First-principles data

With revTPSS, we obtain for hexagonal TiAu5 (space group P-62m) (in the unit cell of ScAu5) (remark: doubtful: the average over energy may be far from the value at the Fermi level itself, and can even change the other way) a N(E) within ~0.2 eV of EF of 0.689 states/eV per atom.